Computed values

rev-vdW-DF2//r²SCAN+rVV10 gives the etch step (*Si)2(*SiH)SiF + HF(g) + NH3(g) → (*Si)2SiF2 + *SiH2 + NH3(g) (HF breaking the Si-Si dimer bond, with NH3 as the proton's relay) on Si(100)-(2×1), with one H on each dimer atom (1.18 nm² cell) (remark: not checked against measurements) a combined adsorption energy of the two reactant molecules before reaction (negative = exothermic) of -0.94 eV, an E$_{rxn}$, isolated reactants to isolated products of -1.43 eV, an energy of the adsorbed products relative to the separated reactants, before desorption of -1.60 eV and a desorption energy of the gaseous reaction product of 0.17 eV.